Formula	Symmetry	Case	Functional	Remark	Maximum zone-center phonon frequency (no LO-TO splitting) [cm-1]
trigonal PbGe	P-3m1	-	PET-MAD-S 1.6 (machine-learned potential)	without LO-TO splitting	272
trigonal PtCuAl3	P3m1	ε_biax = -1% in the (0001) plane	GGA-PBE	without LO-TO splitting	358
rhombohedral Ga2TeSe	R3m	-	PET-OMAD-S+D3(BJ) (machine-learned potential)	without LO-TO splitting	294
tetragonal Sr3ZrTiO7	I4mm	-	rigid-ion Morse (force field)	without LO-TO splitting	996
trigonal YTiZr2	P3m1	-	MACE-MPA-0 (machine-learned potential)	without LO-TO splitting	156
orthorhombic Cd2Sn2STe3	Pmmm	-	PET-MAD-S 1.6 (machine-learned potential)	without LO-TO splitting	156
cubic PtAg3	Pm-3m	-	GGA-PBE	without LO-TO splitting	170
tetragonal Ca2ZnN2	I4/mmm	-	GGA-PBEsol	without LO-TO splitting	679
cubic Sn3Si5	P-43m	-	MACE-MPA-0 (machine-learned potential)	without LO-TO splitting	365
SnO	-	sheet, +0.8% biaxial strain in its plane	GGA-PBEsol	without LO-TO splitting	584
Cd3Tl	R-3m	-	GGA-PBE	without LO-TO splitting	112
tetragonal MnFe	P4/mmm	-	CHGNet 0.3.0 (machine-learned potential)	without LO-TO splitting	161